Task: estimate the r2SCAN+rVV10 result for Ag6TiCl12 in R-3.
Answer: formation energy per atom -0.96 eV/atom

Q: What does r²SCAN give for orthorhombic WP2?
A: The unscreened plasma energy of the conduction electrons is 2.37 eV, the minimum unscreened ħω_p over polarizations is 2.01 eV, the interband absorption onset energy is 0.60 eV, the opaque-surface solar absorptance α_sol is 54 %, the visible light transmission (VLT) through a 10 nm film is 22 % and the energy width ΔE of the hyperbolic window is 0.04 eV.

Q: What does r2SCAN+rVV10 give for monoclinic IrNiSr6 in C2/m, no. 12?
A: The ħω_p is 2.03 eV, the root-mean-square Fermi velocity is 3.51 ×10⁵ m/s, the ρλ is 44.2 ×10⁻¹⁶ Ω m², the ħω_p,min is 1.80 eV, the largest principal plasma frequency is 2.31 eV and the ρλ product along the best axis is 33.7 ×10⁻¹⁶ Ω m².

Task: estimate the r2SCAN+rVV10 result for monoclinic Lu5KSe8 in C2/m, no. 12.
Answer: energy above the convex hull 28 meV/atom, crystal binding energy relative to isolated atoms 5.29 eV/atom and crystal density 6.59 g/cm^3

Task: estimate the r²SCAN result for tetragonal Cu2Pt3W in P4/mmm, no. 123.
Answer: nearest-neighbour Pt–Cu distance 2.61 Å and nearest-neighbour W–Pt distance 2.74 Å

Q: What does r²SCAN give for ScPt4ZnGa2 in P4/mmm?
A: The 400–700 nm absorption cross section per volume of a sphere in water in the small-particle limit is 17 μm²/μm³ and the 700–1350 nm absorption cross section per volume of a sphere in water in the small-particle limit is 5.1 μm²/μm³.

Q: What does r²SCAN give for Ca3La2Mg4 in P-3m1 (remark: metallic, and in good metals electrons carry most of the heat)?
A: The Pugh's ratio B/G is 1.86, the compressional wave velocity is 4.15 km/s, the transverse speed of sound is 2.32 km/s, the v_m is 2.59 km/s, the Debye temp. is 240 K and the minimum lattice thermal conductivity is 0.48 W m⁻¹ K⁻¹.

Q: What does r2SCAN+rVV10 give for tetragonal Sc2Sr3O5Br2 in I4/mmm, no. 139?
A: The conduction-band density-of-states effective mass is 1.5 m0, the N_c at 300 K is 4.6e+19 cm⁻³, the gap to the next-higher conduction band is 0.12 eV, the hole effective mass is 1.9 m0, the hole DOS effective mass is 3.5 m0 and the effective valence band density of states (300 K) is 1.6e+20 cm⁻³.